Calculations on Bi31MoAs16S32 [Pm] with r²SCAN+rVV10 yield a density of 7.14 g/cm³, an energy above competing phases of 39 meV/atom and a cohesive energy of 3.20 eV/atom.

Calculations on Ru2Ir3B3 [P-6m2] with r2SCAN yield a density of 14.92 g/cm³, an energy above competing phases of 44 meV/atom, a cohesive energy of 6.77 eV/atom and a states at Fermi level of 0.42 per eV per atom.